Calculated properties

Cs2TlCl5 (I4mm) by r²SCAN => E_form -1.64 eV atom⁻¹
Ti3Mo2Ni (#123) by r²SCAN => DOS within ~0.2 eV of EF 1.064 states/eV per atom
PbSiO4 (#13) by GGA-PBEsol => bulk modulus K 184 GPa
Cd3Y6Al2In (#71) by r²SCAN => E_form -0.48 eV atom⁻¹
Zn5NiO6 (C2/m), +4.5% shear strain between [100] and [010] by GGA-PBEsol => lowest zone-centre optic mode frequency (negative when imaginary) 129.2 cm-1
ordered In0.6Al0.4P0.4As0.6 (#160), (0001) plane strained biaxially by +1%, remaining dimensions unchanged by PET-OMat-S+D3(BJ) (machine-learned potential) (remark: without LO-TO splitting) => top zone-centre optical mode 429 cm-1
NaY2AgSe4 (#10), pressurized to 4 GPa by r²SCAN => a-axis lattice constant 6.919 Å, unit-cell edge length b 4.064 Å, lattice parameter c 7.024 Å, ρ_calc 5.590 g/cm³, average distance from each atom to its closest neighbor 2.838 Å, shortest bond length from Ag to its first coordination sphere 2.861 Å
YbCo2 (#227), (001) plane strained biaxially by +3% by PBEsol+SOC (remark: 4f moments left out) => net magnetization 0.83 Bohr magnetons per atom
ordered LaNiAs0.5Sb0.25P0.25 (#44) by HSE => calculated electronic band gap 0.00 eV
MgSn4Se5 (#12) by r²SCAN => lowest zone-centre optic mode frequency (negative when imaginary) 15.92 cm-1
WMo2Cr (#123) by SCAN (remark: doubtful: it includes the strain energy of another functional's geometry) => E_form 0.06 eV atom⁻¹
Ni2CuAl (#139) by MACE-MPA-0 (machine-learned potential) => average volume per atom 11.7 A^3/atom
BaPtP (#187) by GGA-PBEsol => basal-plane resistivity scaling figure of merit (ρ0λ) 11.61 10⁻¹⁶ Ω m², ρ0 × λ (∥ c) 90.55 10⁻¹⁶ Ω m²
In4SSe3Te2 (R3m), on the lattice of Sb4SSe3Te2 by HSE06+D3(BJ) => calculated electronic band gap 0.00 eV
Ta2CuPdAl2 (#12) by HSE03 => average volume per atom 15.0 A^3/atom
Sc6Sb2PS3 (C2/m) by GGA-PBEsol => Debye characteristic temperature from elastic data 422.9 K
Sr2CN2F2 (#164), uniaxial strain ε = +0.5% along [1-100] by SevenNet-l3i5 (machine-learned potential) => average volume per atom 17.4 A^3/atom
MoAs2 (C2/m), +6.75% shear strain between [001] and [010] by GGA-PBEsol (remark: without LO-TO splitting) => top zone-centre optical mode 311 cm-1
Ag3AlGa2O6 (#12) by TASK (remark: doubtful) => mh* (harmonic average over directions) 0.770 mₑ
BaCrF6 (#166), pressurized to 12 GPa by r²SCAN (remark: doubtful: the run may have ended in a false, metastable or unconverged electronic or spin state) => DOS within ~0.2 eV of EF 0.605 states/eV per atom
La2GaZn2Ge (#187) by PET-OMat-S (machine-learned potential) => stiffness matrix element C44 42.00 GPa, Poisson's ratio (Voigt–Reuss–Hill average) 0.272, longitudinal wave speed cL in a polycrystal 4.064 km s⁻¹, shear sound speed (polycrystalline) 2.276 km s⁻¹, Debye characteristic temperature from elastic data 262.3 K
K2PF5 (#107) by r²SCAN => E_form -2.69 eV atom⁻¹
CaGd2InS (#123) by HSE (remark: not the ground state) => shear sound speed (polycrystalline) 2.439 km s⁻¹, Debye characteristic temperature from elastic data 262.0 K
MgVGe (#129), pressurized to 4 GPa by GGA-PBEsol => average volume per atom 15.8 A^3/atom